Simulation summary

Q: What does r2SCAN meta-GGA give for orthorhombic SrCaPdAu [Amm2, No. 38]?
A: The real dielectric function ε1(633 nm) is -5.2 and the imaginary dielectric function ε2(633 nm) is 16.

Task: estimate the r2SCAN meta-GGA result for tetragonal MgAg8 [I4/mmm, No. 139].
Answer: ρλ product along the least favorable axis 10.5 ×10⁻¹⁶ Ω m²

Q: What does r2SCAN meta-GGA give for orthorhombic AgAuIn2 [Amm2, No. 38]?
A: The N(EF) is 0.30 per eV per atom.

Task: estimate the r2SCAN meta-GGA result for tetragonal YNiRuB2 [I-4m2, No. 119].
Answer: unscreened intraband plasma energy 4.12 eV, minimum principal-axis bare plasma energy ħω_p,min 3.68 eV, lowest plasmon energy 14.76 eV, solar-weighted absorptance of an optically thick sample 47 %, visible transmittance T_vis at a film thickness of 10 nm 24 % and width of the hyperbolic frequency range 0.00 eV